| crystal | case | theory | remark | defect transition level (+1/-1) above EV of GaN [eV] |
|---|---|---|---|---|
| oxygen vacancy with an added hydrogen atom near the interface of SiO₂ deposited on the polar faces of GaN | 5.8 Å into amorphous SiO₂ from interface 1 (Ga face, (0001), of GaN) | TASK | one site in one model; the same calculation in HSE06 missed its lab check | 2.80 |
| N vacancy near the Si₃N₄/polar-GaN interfaces | 1.4 Å into amorphous Si₃N₄ from interface 2 (N face, (0001̄), of GaN) | HISS | one site in one model; the same calculation in HSE06 missed its lab check | 3.11 |